Compound	System	Method	Remark	Thermochemical reaction threshold ΔE(0 K) [eV]
gas-phase dissociative ionization e⁻ + C6H6 → Ph⁺ + H + 2 e⁻	parent molecule: benzene	B2GP-PLYP-D3(BJ)//ωB97X-D3(BJ)	this method's mean absolute error is over its lab check's limit	12.94
gas-phase dissociative ionization e⁻ + InMe2(NEt2) → InMe2⁺ + NEt2 + 2 e⁻	-	r2SCAN-D4//ωB97X-D3(BJ)	not checked against measurements	8.28